Calculated properties

HSE run on LuInO3 [Ibca] finished: computed lowest direct bandgap = 3.64 eV
GGA-PBEsol run on Y2Co3Si [R-3m], (01-12) surface, no spin finished: electron work function = 3.37 eV